CaMg5P4 (P-3m1) / PBEsol (remark: without LO-TO splitting) / highest phonon wavenumber at q = 0 (without LO–TO splitting): 344 cm⁻¹
InAl2Ga2PAs4 (Cm) / LDA (remark: doubtful: it includes the strain energy of another functional's geometry) / E_form: -0.4 eV atom⁻¹
NiSe (R-3m) / r²SCAN+rVV10 / density of states within about 0.2 eV of the Fermi energy: 0.731 states/eV per atom / mean Fermi speed: 4.211 10⁵ m/s
AsSeCl (P3m1), +3% biaxial strain in the (0001) plane / PET-MAD-S 1.6+D3(BJ) (machine-learned potential) / wavenumber of the lowest-lying optical phonon at the Brillouin zone centre (negative if imaginary): 79.50 cm⁻¹
ZnSe2C2O6F6 (R-3) / HSE06+D3(BJ) / E_form: -1.2 eV atom⁻¹
CIN (R3m), at 2 GPa / PET-MAD-S 1.6+D3(BJ) (machine-learned potential) / average volume per atom: 22 Å³ per atom
AgAl3As2Te2 (P-4m2), +1.6% biaxial strain in the (100) plane, other dimensions held / DD-RSH-CAM / computed band-gap energy: 1.6 eV
Mg2SeTe (R-3m) / GLLB-SC / hole effective mass (harmonic mean over directions): 0.364 m_0